Computed values

Compound & Space group & Functional & Remark & Result \\
\hline
YTaN2O & P4mm & BEEF-vdW & without LO-TO splitting & highest optical phonon frequency at Γ 703 cm^-1 \\
BiInSe$_2$ & R-3m & PBEsol & - & formation energy per atom -0.4 eV atom⁻¹ \\
IrCo$_2$CuAl$_4$ & R-3m & LAK & - & density of electronic states g(E) within roughly 0.2 eV on either side of the Fermi level 0.657 states/eV per atom \\
AgInS2 & P-4m2 & AM05 & doubtful: it includes the strain energy of another functional's geometry & ΔE relative to the Pmn21 configuration -66.24 meV/atom \\